At the LDA level, Ca2Rh3As (space group R-3m) shows an electronic DOS in a window of about ±0.4 eV centered on the Fermi energy of 0.569 states/eV per atom. According to HSE06, a (001) surface slab of Cr2TeO6 (thickness ~9 Å, S replacing the outermost O atoms) has an E_vac − E_CBM of 6.04 eV. At the HSE06 level, tetragonal SbVO4 (space group I41md, no. 109) (remark: doubtful) shows a calculated largest gap near E_F of 1.704 eV. At the r²SCAN level, the (100) surface plane of tetragonal AlCu2Zr5 (space group I4/mmm, no. 139) (8.6 Å thick film) shows a work function Φ of 3.69 eV. At the r²SCAN level, CePdGa6 (space group P4/mmm) shows an electronic DOS in a window of about ±0.4 eV centered on the Fermi energy of 1.320 states/eV per atom. At the r²SCAN level, monoclinic CuNbTe2 (space group P21/m, no. 11) shows a unit-cell edge length a of 6.784 angstrom, a b-axis length of 3.855 angstrom, a c lattice constant of 7.313 angstrom, a theoretical density of 7.534 g/cm^3, an average distance from each atom to its closest neighbor of 2.626 angstrom and a ∠(a, c) of the conventional cell of 108.4 degrees. At the optB86b-vdW level, AgLiCdSiS4 (space group I-4) shows a volume per atom of 21.2 Å³ per atom. At the HSE06 level, monoclinic Ni11YSi (space group C2/m, no. 12) shows an electronic DOS in a window of about ±0.4 eV centered on the Fermi energy of 0.281 states/eV per atom, a spin polarisation of the electronic states near the Fermi level of -4.71 % and a maximum atom-resolved spin moment of 1.026 μB. According to LDA, tetragonal Ni2TiSi2 (space group I4/mmm, no. 139) has an electronic DOS in a window of about ±0.4 eV centered on the Fermi energy of 0.696 states/eV per atom. According to LDA, Br substituting for Si in FeSi-type RuSi (space group P213) (1 in 16) has a calculated occupied-unoccupied gap of 0.000 eV. According to MACE-MPA-0 (machine-learned potential), a neutral vacant Zn site in hexagonal Zn3CuAgLa (space group P-6m2, no. 187) (36-atom cell, chemical potentials of the pure elements) has a formation energy of 1.16 eV. At the DD-RSH-CAM level, a neutral Au self-interstitial in triclinic AuRbS2O8 (space group P-1, no. 2) (supercell size: 36 atoms) shows a calculated occupied-unoccupied gap of 4.722 eV, a net spin magnetic moment per cell of 1 μB and a maximum atom-resolved spin moment of 0.632 μB. According to HSE06, an Au atom occupying a Ni lattice site (site 1 of 2) in hexagonal Ni6RhCr (space group P-6m2, no. 187) (sublattice concentration 1/18) (remark: doubtful: the cell isn't fully relaxed) has an electronic DOS in a window of about ±0.4 eV centered on the Fermi energy of 0.294 states/eV per atom, a spin polarisation of the electronic states near the Fermi level of -6.64 %, a net spin magnetic moment per cell of 31.9 μB and a maximum atom-resolved spin moment of 3.724 μB. According to HISS, the (11-20) surface plane of hexagonal BiCuBa (space group P-6m2, no. 187) (6.9 Å thick film) has an ionization energy of 3.55 eV. At the r²SCAN level, a (100) surface slab of Co4CaAs2 (thickness ≈ 14 Å, indices referred to the ordered cell, Sb substituted for the outermost As) shows an electronic DOS in a window of about ±0.2 eV centered on the Fermi energy of 0.690 states/eV per atom, a spin polarisation of the electronic states near the Fermi level of -18.14 % and a maximum atom-resolved spin moment of 1.804 μB. At the LDA level, an I atom occupying a Te lattice site in cubic Cu3MoTe4 (space group P-43m, no. 215) (sublattice concentration 1/16) (remark: doubtful: it includes the strain energy of another functional's geometry) shows a substitutional energy of 0.41 eV. At the HSE06 level, a neutral S-on-Se antisite in Pb3SnS3Se (space group R3m) (32-atom cell) (remark: doubtful: the cells may differ in a second way, such as a distortion that only some of them made, so their differences needn't come from the stated change) shows a calculated largest gap near E_F of 0.641 eV and a calculated occupied-unoccupied gap of 0.641 eV. According to GGA-PBEsol, Rh2AgSi (space group P4/mmm) has an electronic DOS in a window of about ±0.2 eV centered on the Fermi energy of 0.463 states/eV per atom, a Fermi velocity averaged over the Fermi surface of 5.237 10⁵ m/s, a G_H of 78.04 GPa, an E_VRH of 207.1 GPa, a C11 of 346.9 GPa and a C12 of 132.4 GPa. At the r²SCAN level, a neutral H interstitial defect in tetragonal Pt2Zr2Mg (space group P4/mbm, no. 127) (supercell size: 30 atoms) shows an electronic DOS in a window of about ±0.4 eV centered on the Fermi energy of 0.586 states/eV per atom. According to r2SCAN+SOC, the (100) surface of CoNiInSb (space group P21) (4.9 Å film) has an electronic DOS in a window of about ±0.2 eV centered on the Fermi energy of 0.601 states/eV per atom, a maximum atom-resolved spin moment of 1.755 μB and a maximum absolute m_orb over all atomic sites of 0.085 μB. According to r2SCAN+rVV10, a two-dimensional crystal of CoTeMoO6 has a maximum atom-resolved spin moment of 2.644 μB. At the HSE06 level, the (110) surface of MoPt3Cu2 (space group P4/mmm) (11.7 Å film) shows an electronic DOS in a window of about ±0.2 eV centered on the Fermi energy of 0.577 states/eV per atom. According to HSE06, a (11-20) surface slab of CuPtNb (approximately 9 Å thick) has a work function Φ of 4.67 eV. At the LDA level, a neutral vacant Au site (14-fold site) in tetragonal Au6CaGe2 (space group P4/mmm, no. 123) (36-atom cell, chemical potentials of the pure elements) (remark: doubtful: it includes the strain energy of another functional's geometry) shows a formation energy of 1.27 eV. According to HSE06, a Bi atom occupying a Ca lattice site in orthorhombic calcium titanate (space group Pnma, no. 62) (with 25% bismuth) (remark: doubtful) has a calculated largest gap near E_F of 3.071 eV and a net spin magnetic moment per cell of 1 μB. In the lab, undoped CaTiO3 (Pnma) shows a band gap of 3.6 eV (approximate). According to LDA, the (110) surface of Ru3GeSi2 (space group P4/mmm) (4.2 Å film) (remark: doubtful: it includes the strain energy of another functional's geometry) has a surface energy γ of 2.08 J/m^2. According to LDA, triclinic Cu3Li12Se2Br13 (space group P1, no. 1) (short dopant–dopant distance) has a calculated largest gap near E_F of 0.964 eV and a calculated occupied-unoccupied gap of 0.807 eV. At the LDA level, a Mg atom occupying a Mn lattice site (site 2 of 2) in rhombohedral SnMn2CaO6 (space group R3, no. 146) (sublattice concentration 1/8) (remark: doubtful: it includes the strain energy of another functional's geometry) shows a substitutional energy of -2.57 eV. According to MACE-MPA-0 (machine-learned potential), the (010) surface plane of monoclinic Cd2Rb2OSe2 (space group C2/m, no. 12) (10.6 Å thick film) has a surface energy γ of 0.37 J/m^2. According to PBEsol+SOC, a Nb atom occupying a Ba lattice site in perovskite barium stannate (sublattice concentration 1/8) (remark: doubtful) has a net spin magnetic moment per cell of 1.312 μB, a maximum atom-resolved spin moment of 0.929 μB and a maximum absolute m_orb over all atomic sites of 0.051 μB. According to GGA-PBEsol, a S atom occupying a F lattice site (site 3 of 4) in monoclinic TiInTlF6 (space group Cm, no. 8) (sublattice concentration 1/24) has a substitutional energy of 4.06 eV. According to r2SCAN+D3(BJ), monoclinic AlB7N4P4 (space group Cm, no. 8) has a volume per atom of 10.9 Å³ per atom.